## CFe2NiZn in P4/mmm, cell parameters taken from Fe2NiZnN
AM05 results
magnetic moment: 0.56 μB per atom

## IrCo4NiGa2 in R-3m
OFR2 results
magnetic moment: 0.87 μB per atom

## VSnS2Se2 in P-3m1, on the lattice of NbSnS2Se2
r2SCAN+rVV10 results
magnetic moment: 0.17 μB per atom

## C3CrTiW in P-6m2, P-6m2-ordered, unlike-pair fraction 0%
r2SCAN-L results
magnetic moment: 0.04 μB per atom

## Te2V in P6_3mc, (0001)-plane biaxial strain: +2.25%
r2SCAN+rVV10 results
magnetic moment: 0.44 μB per atom

## Fe3MnNiPt in Pmm2
GGA-PBEsol results
remark: doubtful
magnetic moment: 0.94 μB per atom

## Fe3MgO4 in Pm-3m, FM configuration
r2SCAN meta-GGA results
magnetic moment: 1.50 μB per atom

## CsMnO2 in Fd-3m
HLE17 results
magnetic moment: 1.00 μB per atom

## CoPt7 in Fm-3m, (001)-plane biaxial strain: -1%
HISS results
remark: doubtful
magnetic moment: 0.67 μB per atom

## Se5V in Cmcm, magnetic ordering: ferromagnetic
rev-vdW-DF2 results
magnetic moment: 0.16 μB per atom

## FeGeMn in Pmmn, biaxially strained by +2.4% in the (001) plane, cell otherwise fixed
r2SCAN meta-GGA results
magnetic moment: 1.92 μB per atom

## Ti2Co3Al in P4/mmm, -2.25% biaxial strain in the (001) plane, other dimensions held
TM results
magnetic moment: 0.34 μB per atom

## Fe6Ge4Si2Ti in P6/mmm
r2SCAN meta-GGA results
magnetic moment: 0.00 μB per atom

## WIrCoCu in F-43m
PBEsol+SOC results
remark: doubtful
magnetic moment: 0.26 μB per atom

## HfS3TeV in P3m1
rev-vdW-DF2 results
magnetic moment: 0.18 μB per atom

## Te4Ti2V in P-1, biaxially strained by +2.4% in the (001) plane, cell otherwise fixed
GGA-PBEsol results
magnetic moment: 0.00 μB per atom